Calculated properties

## Li2MgIn (Fm-3m)
PET-OMAD-S (machine-learned potential) results
heat of formation: -0.26 eV/atom

## Ag5Cu4 (10-10) surface (No. 164), 9.6 Å thick
GAM results
remark: doubtful: it includes the strain energy of another functional's geometry
E_surf: 0.75 J m-2